formula	symmetry	case	measured	functional	result
Na2ZnGeO4	C2/m	-	-	GGA-PBE	a 10.91 Å; lattice parameter b 3.027 Å; unit-cell edge length c 5.325 Å; density 4.763 g/cm^3; average nearest-neighbour interatomic distance 2.072 Å; β angle of the conventional unit cell 100.5 deg
In3AlP3Sb	Amm2	-	-	GGA-PBE	a 4.269 Å; lattice parameter b 8.478 Å; unit-cell edge length c 12.04 Å
Ca3La3Pb2	R-3m	-	-	GGA-PBEsol	a 6.974 Å; unit-cell edge length c 17.86 Å; density 6.300 g/cm^3; average nearest-neighbour interatomic distance 3.487 Å; mean Pb–neighbor distance (12 nearest neighbors) 3.540 Å
SnHf3O8	P3m1	-	-	GGA-PBEsol	a 6.306 Å; unit-cell edge length c 10.29 Å; density 3.665 g/cm^3; average nearest-neighbour interatomic distance 1.928 Å; mean Hf–neighbor distance (4 nearest neighbors) 1.930 Å
Sn2Si3Ge5	R3m	-	-	r²SCAN	a 4.082 Å; unit-cell edge length c 50.16 Å
Nb6AlGa	Pm-3	Pb incorporated on the Ga sublattice, 1 in 4	-	r²SCAN	a 5.193 Å; doped-site bond distance d_avg, averaged over the 12 nearest neighbours 2.987 Å; relative change in volume per atom 1.543 %
A-La2O3	-	-	a = 3.937, c = 6.13 Å (hexagonal), density = 6.51 g/cm³ (hexagonal, X-ray)	GGA-PBEsol	a 3.910 Å; unit-cell edge length c 6.045 Å; density 6.760 g/cm^3; average nearest-neighbour interatomic distance 2.421 Å; shortest interatomic distance 2.351 Å
Sn2S3Se	P21/m	-	-	PBE+D3(BJ)	a 8.682 Å; lattice parameter b 3.716 Å; unit-cell edge length c 8.745 Å; density 4.875 g/cm^3; average nearest-neighbour interatomic distance 2.594 Å; β angle of the conventional unit cell 94.94 deg